Computed values

With DFT-r2SCAN, we obtain for interstitial Ga in amorphous Y2O3 (charge +3, mean over cells) (remark: a learned potential made the glass) a Bader charge of gallium (Ga) at the saddle point of the diffusion hop of 1.79 e, a net spin moment at the migration saddle point of 0.0 μ_B, a shortest interatomic distance to Ga at the migration transition state of 1.80 Å and a strain energy of the amorphous host at the migration saddle point of 7.31 eV.